Calculated properties

At the r²SCAN level, cubic double perovskite Sr2AlSbO6 shows a shortest Al–O bond length of 1.91 Å, a shortest Sb–O bond length of 1.97 Å and a shortest Sr–O bond length of 2.75 Å. According to r²SCAN, Au3SnP7 in P21/m has a first-neighbor distance r(P–P) of 2.19 Å, a shortest Au–P bond length of 2.43 Å and a shortest Sn–P bond length of 2.64 Å. According to r2SCAN+rVV10, MnFeTe2 in P-4m2 has a shortest Fe–Te bond length of 2.68 Å and a shortest Mn–Te bond length of 2.68 Å. According to r²SCAN, rock-salt HfC in Fm-3m has a shortest Hf–C bond length of 2.32 Å. According to r2SCAN+rVV10, ZrTiGe2Te2 in P4mm has a first-neighbor distance r(Ge–Ge) of 2.61 Å, a shortest Ti–Ge bond length of 2.73 Å, a shortest Zr–Ge bond length of 2.86 Å, a shortest Ti–Te bond length of 2.88 Å and a shortest Zr–Te bond length of 2.93 Å. At the r²SCAN level, europium-intercalated graphite (EuC6) shows a first-neighbor distance r(C–C) of 1.44 Å and a shortest Eu–C bond length of 2.79 Å. At the r²SCAN level, CaAl2O4 in P63 shows a shortest Al–O bond length of 1.75 Å and a shortest Ca–O bond length of 2.28 Å. At the r2SCAN+rVV10 level, RhSbTe4 in P2/m shows a shortest Rh–Te bond length of 2.68 Å and a shortest Sb–Te bond length of 2.98 Å. According to r2SCAN+rVV10, stannite Cu2HgSiTe4 has a shortest Si–Te bond length of 2.55 Å, a shortest Cu–Te bond length of 2.56 Å and a shortest Hg–Te bond length of 2.83 Å. According to r²SCAN, chalcopyrite ZnGeAs2 has a shortest Ge–As bond length of 2.44 Å and a shortest Zn–As bond length of 2.45 Å. According to r²SCAN, tetragonal WSi2 in I4/mmm has a first-neighbor distance r(Si–Si) of 2.58 Å and a shortest W–Si bond length of 2.61 Å. According to r²SCAN, ordered Ta0.5Nb0.5O2 in C2/m has a shortest Ta–O bond length of 1.78 Å and a shortest Nb–O bond length of 2.05 Å. According to r²SCAN, Sn(SeO3)2 in P21/c has a shortest Se–O bond length of 1.70 Å and a shortest Sn–O bond length of 2.05 Å. According to r2SCAN+rVV10, Sr4Ni in Cmce has a shortest Sr–Ni bond length of 2.91 Å. At the r2SCAN+U+rVV10 level, Tl2NiI4Br2 in C2/m shows a shortest Ni–Br bond length of 2.52 Å, a shortest Ni–I bond length of 2.76 Å and a shortest Tl–Br bond length of 3.20 Å. At the r2SCAN+rVV10 level, Tl2SrTiS4 in Pmn21 shows a shortest Ti–S bond length of 2.27 Å, a shortest Tl–S bond length of 2.82 Å and a shortest Sr–S bond length of 2.88 Å. According to r²SCAN, BaSnSi3O9 in P-6c2 has a shortest Si–O bond length of 1.61 Å, a shortest Sn–O bond length of 2.04 Å and a shortest Ba–O bond length of 2.77 Å. According to r²SCAN, allabogdanite (Fe2P) has a shortest Fe–P bond length of 2.16 Å. At the r²SCAN level, B2 YbRh shows a shortest Yb–Rh bond length of 2.91 Å. According to r2SCAN+rVV10, Sr2GaO3Br in P4/nmm has a shortest Ga–O bond length of 1.87 Å, a shortest Sr–O bond length of 2.44 Å and a shortest Sr–Br bond length of 3.09 Å. At the r2SCAN+rVV10 level, CaEuI4 in P2/m shows a shortest Ca–I bond length of 3.13 Å and a shortest Eu–I bond length of 3.22 Å. According to r2SCAN+rVV10, BaFeB in P4/nmm has a shortest Fe–B bond length of 1.99 Å and a shortest Ba–Fe bond length of 3.30 Å. At the r2SCAN+rVV10 level, CoMnTe in Cmcm shows a shortest Co–Mn bond length of 2.50 Å and a shortest Co–Te bond length of 2.63 Å. At the r2SCAN+U level, pyrochlore Lu2V2O7 in Fd-3m shows a shortest V–O bond length of 1.93 Å and a shortest Lu–O bond length of 2.14 Å.